At the optB88-vdW//r2SCAN+rVV10 level, the reaction C6H13F3NSi* → C3H4F3* + C3H9NSi* at a full inhibitor layer of (dimethylamino)dimethyl(3,3,3-trifluoropropyl)silane (bound by SiMe2(C2H4CF3)(NMe2) → SiC6H13NF3* + CH3*; 1.3 per nm²) on bare W(110) (1.48 nm² cell) (remark: r2SCAN+rVV10 missed its lab check on layers' densities and losses) shows an activation energy (E_act) of 0.70 eV.
According to transition-state theory on r2SCAN+rVV10, the reaction [C5H7O2]* + HfCpCl3 → Cl* + [C5H7O2]Hf(C5H5)Cl2* (HfCpCl3 = trichloro(cyclopentadienyl)hafnium) at a full inhibitor layer of acetylacetone (enol) (bound by Hacac + OH* → C5H7O2* + H2O; 3.3 per nm²), less one molecule per cell, on amorphous HfO2 with 6.7 OH/nm² (cell footprint 1.19 nm², gas pressure set to 10 Pa) (remark: not checked against measurements; a higher saddle may lie on the way; an unconfirmed saddle; in the adsorbed product the ligand only bridges to the surface; one patch of a glass that a learned potential made; the product can fall back, so it assumes a further step that takes 1 s; with estimated vibrations) has a log₁₀ of the net reaction rate per surface site (s⁻¹) at 150 °C, side reactions ignored of -8.9, a log₁₀ of the net reaction rate per surface site (s⁻¹) at 250 °C, side reactions ignored of -10.0 and a log₁₀ of the net reaction rate per surface site (s⁻¹) at 350 °C, side reactions ignored of -10.8.
According to optB88-vdW//r2SCAN+rVV10, the reaction [C4H9S]* + TiBr4 → Br* + [C4H9S]TiBr3 at a full inhibitor layer of butanethiol (bound by BuSH → C4H9S* + ½ H2; 5.6 per nm²), less one molecule per cell, on bare TiN(100) surface (1.78 nm² supercell) (remark: not checked against measurements; from a constrained structure, not a true saddle; the reference layer relaxed to a lower form) has a transition-state energy referenced to the reactants at infinite separation of 1.50 eV and an activation barrier relative to the adsorbed state of 2.11 eV.
According to transition-state theory on ωB97M-V//r2SCAN+rVV10, bis(ethylcyclopentadienyl)ruthenium adsorbed on a full inhibitor layer of aniline (bound by aniline → C6H6N* + H*; 1.4 per nm²), less one molecule per cell, on dried amorphous SiO2, with strained, exposed Si and 1.4 free OH per nm² (1.45 nm² cell, gas at 10 Pa) (remark: not checked against measurements; crowded by its periodic images; one patch of a glass that a learned potential made; the slab has a lower form; with estimated vibrations) has a log10 of the fractional coverage of physisorbed or chemisorbed intact molecules in equilibrium with the gas at 250 °C, not counting reactions of -3.6.
According to r2SCAN+rVV10, bis(ethylcyclopentadienyl)ruthenium adsorbed on a full inhibitor layer of aniline (bound by aniline → C6H6N* + ½ H2; 4.0 per nm²), less one molecule per cell, on Ru(0001) with O adatoms occupying 25% of the hcp hollow sites in a (2×2) array (1.76 nm² supercell) has a shortest hydrogen–ruthenium distance, from the molecule to the surface of 2.82 angstrom, a z(Ru, precursor) − z(top heavy atom, undisturbed layer) of -0.8 angstrom and a total Bader charge of the adsorbed molecule of -0.03 e.
According to optB88-vdW//r2SCAN+rVV10, the reaction [C3H7O]* + Ru(EtCp)2 → EtCp* + [C3H7O]Ru(EtCp) (Ru(EtCp)2 = bis(ethylcyclopentadienyl)ruthenium) at a full inhibitor layer of isopropanol (bound by iPrOH → C3H7O* + ½ H2; 3.4 per nm²), less one molecule per cell, on bare Cu(111) (1.48 nm² cell) (remark: not checked against measurements; a lower path may exist; an inhibitor lifts off the surface, over an unknown barrier; from a constrained structure, not a true saddle; the true top may be higher) has a transition-state energy referenced to the reactants at infinite separation of 2.05 eV and an activation barrier relative to the adsorbed state of 3.19 eV.